* 5-atom Mg cluster on the Mo(110) surface, minimum-energy configuration found, non-reacted with the surface: PBEsol (remark: the same calculation in r2SCAN+rVV10 missed its lab check; a larger cell may hold a lower, longer shape) ΔE for detaching one adatom to infinite separation on the surface 0.19 eV
* 4-atom molybdenum cluster supported on bare β-Si3N4(0001), minimum-energy configuration found, non-reacted with the surface: r²SCAN+rVV10 (remark: this method missed its lab check; an atom lies within the surface; includes a change of depth between the clusters; the intact adatom is only metastable; the surface is metastable, as it has a lower form) ΔE for detaching one adatom to infinite separation on the surface -0.56 eV
* Nb3 cluster adsorbed on clean GaAs(110), minimum-energy configuration found, non-reacted with the surface: PBEsol (remark: the same calculation in r2SCAN+rVV10 missed its lab check; an atom lies within the surface; rests on an intact structure that is metastable against reacting with the surface; the flat form isn't level) ΔE for detaching one adatom to infinite separation on the surface 2.68 eV
* Mg6 cluster adsorbed on clean ZrN(100), minimum-energy configuration found, non-reacted with the surface: RPBE (remark: the same calculation in r2SCAN+rVV10 missed its lab check; a larger cell may hold a lower, longer shape; the program warned about an electronic state) ΔE for detaching one adatom to infinite separation on the surface 0.98 eV
* Mn6 on S-deficient monolayer MoS2 (freestanding, one S vacancy per 16 top S sites), minimum-energy configuration found, non-reacted with the surface: PBEsol (remark: the same calculation in r2SCAN+rVV10 missed its lab check; each separated part has a vacancy of its own; rests on an intact structure that is metastable against reacting with the surface; the program warned about an electronic state; a cluster changed between flat and heaped in this method; its magnetic state differs between methods; the flat form isn't level) ΔE for detaching one adatom to infinite separation on the surface -0.74 eV, fragmentation energy, N → 3 + 3 atoms, both fragments adsorbed 0.56 eV